Calculations on a Te-for-Sb substitution (Te<sub>Sb</sub>) in Y<sub>2</sub>Pt<sub>2</sub>BiSb [R3m, No. 160] (site fraction 1/4) with PBE yield a ΔE<sub>sub</sub> of 0.57 eV.
Calculations on a neutral Cd antisite on the Mg site (Cd<sub>Mg</sub>) in ordered Mg<sub>0.5</sub>Cd<sub>0.5</sub>Te [P-4m2, No. 115] (32 atoms per supercell) with r2SCAN yield an average outward breathing displacement of the defect's nearest neighbours of 0.042 Å and a maximum host-atom displacement of 0.042 Å.
With r²SCAN+D3(BJ), we obtain for a 2D form of ordered SnSe<sub>1.25</sub>S<sub>0.75</sub> [Cm, No. 8] (1 layer thick) (remark: doubtful) an ionization potential of 6.42 eV.
With r²SCAN+rVV10, we obtain for Ru substituting for Co in TiNbCo4 [F-43m] (1 in 16) (remark: doubtful: it includes the strain energy of another functional's geometry) a ΔE<sub>sub</sub> of -0.11 eV.
Calculations on a neutral H interstitial (H<sub>i</sub>) in In<sub>2</sub>AlAsSb<sub>2</sub> [P3m1, No. 156] (24-atom supercell, +2% in-plane biaxial strain, (0001)-oriented in the ordered crystal's frame, pure-element reservoirs) with PBEsol (remark: doubtful) yield a ΔE<sub>f</sub> of 1.00 eV.
With optB88-vdW, we obtain for Hf<sub>3</sub>S<sub>5</sub>Se [Cm, No. 8] (remark: doubtful: it includes the strain energy of another functional's geometry) an E<sub>f</sub> of -1.77 eV/atom.
Calculations on HfZrTiN<sub>3</sub> [Imm2, No. 44] with PET-OMAD-S (machine-learned potential) yield an arithmetic mean of the Voigt and Reuss shear moduli of 141.2 GPa, a VRH Young's modulus of 354.7 GPa, a ν<sub>VRH</sub> of 0.256, a polycrystalline longitudinal sound velocity of 6.858 km s⁻¹, a speed of sound (shear waves, polycrystal) of 3.929 km s⁻¹ and a θ<sub>D</sub> from elastic constants of 586.5 K.
With PBEsol, we obtain for the (010) facet of La<sub>2</sub>GaAl<sub>2</sub>As [Imm2, No. 44] (6.5 Å thick film) a DOS near E<sub>F</sub> (about ±0.2 eV) of 0.621 states/eV per atom.
With PBEsol, we obtain for the (11-20) facet of MgCdZn<sub>3</sub>S<sub>5</sub> [R3m, No. 160] (5.8 Å thick film) an E<sub>surf</sub> of 0.50 J m-2.
With r2SCAN, we obtain for NiRuSi<sub>4</sub> [P4/mmm, No. 123] (remark: doubtful) a DOS near E<sub>F</sub> (about ±0.4 eV) of 0.352 states/eV per atom.
Calculations on an As-for-Se substitution (As<sub>Se</sub>) in Sn<sub>4</sub>S<sub>5</sub>Se<sub>2</sub>Te [Cm, No. 8] (site fraction 1/4) with PBE yield a ΔE<sub>sub</sub> of 1.34 eV.
Calculations on the (100) facet of rutile-type IrO<sub>2</sub> (9.1 Å thick film) with SevenNet-l3i5 (machine-learned potential) yield an E<sub>surf</sub> of 1.74 J m-2.
Calculations on the (0001) facet of ilmenite-type MgGeO<sub>3</sub> [R-3, No. 148] (9.3 Å thick film) with r2SCAN yield an EA of 1.27 eV.
With PBE, we obtain for a neutral native O interstitial (O<sub>i</sub>) in rutile-type RuO<sub>2</sub> (supercell of 24 atoms, under ruthenium-rich conditions) a ΔE<sub>f</sub> of 4.59 eV.
With r2SCAN, we obtain for a film with its surfaces parallel to the (100) planes of ordered Ta<sub>0.5</sub>Nb<sub>0.5</sub> (thickness ≈ 10 Å, indexed as {100} in the underlying cubic cell) a WF of 3.63 eV.
With PBEsol, we obtain for the (11-20) facet of Al<sub>3</sub>BiAsSb [P3m1, No. 156] (6.4 Å thick film) (remark: doubtful) a WF of 4.90 eV.